Simulation summary

amorphous InGaZnO₄ (a-InGaZnO₄), Ga atom (bonded to 5 O; 2.33 Å from the defect) at an O vacancy holding two H (charge +2; as one H on metal and a hydroxyl; the missing O was bonded to 1 In and 2 Ga; nearest metals Ga at 1.9 Å, Ga at 2.1 Å, In at 2.3 Å, Zn at 2.9 Å and Zn at 3.1 Å)
functional: r²SCAN
remark: not checked against measurements; a learned potential made the glass; includes a lasting rearrangement of the glass; without the cell's charged background, about 0.2 eV higher per unit of positive charge; with the core hole its sign may differ
initial-state chemical shift of the Ga 1s binding energy from its mean in the defect-free film: 0.09 eV
initial-state Ga 1s core-level binding energy shift relative to the same atom in the defect-free structure: 0.00 eV

amorphous In-Ga oxide (In:Ga = 1:2), Ga atom (bonded to 4 O; 1.74 Å from the defect) at an O vacancy (charge +2; the missing O was bonded to 1 In and 2 Ga; nearest metals Ga at 1.7 Å, Ga at 1.9 Å, In at 2.2 Å, In at 3.2 Å and Ga at 3.5 Å)
functional: r²SCAN
remark: not checked against measurements; a learned potential made the glass; without the cell's charged background, about 0.2 eV higher per unit of positive charge; with the core hole its sign may differ
initial-state chemical shift of the Ga 1s binding energy from its mean in the defect-free film: 0.01 eV
initial-state Ga 1s core-level binding energy shift relative to the same atom in the defect-free structure: 0.15 eV

amorphous In-Ga-Zn oxide (In:Ga:Zn = 1:4:1), Ga atom (neighbours O at 1.91, 1.94, 1.99, 2.00, 2.01 and 2.33 Å; nearest metal Ga at 2.82 Å), defect-free, quenched sample 1
functional: r²SCAN
remark: not checked against measurements; a learned potential made the glass
initial-state chemical shift of the Ga 1s binding energy from its mean in the defect-free film: -0.23 eV

amorphous Ga₂O₃ (a-Ga₂O₃), Ga atom (bonded to 5 O; 3.81 Å from the defect) at interstitial H (charge +1; as a hydroxyl; nearest metals Ga at 2.5 Å, Ga at 2.6 Å, Ga at 2.9 Å, Ga at 3.0 Å and Ga at 3.3 Å)
functional: r²SCAN
remark: not checked against measurements; a learned potential made the glass; without the cell's charged background, about 0.2 eV higher per unit of positive charge; with the core hole its sign may differ
initial-state chemical shift of the Ga 1s binding energy from its mean in the defect-free film: 0.23 eV
initial-state Ga 1s core-level binding energy shift relative to the same atom in the defect-free structure: 0.11 eV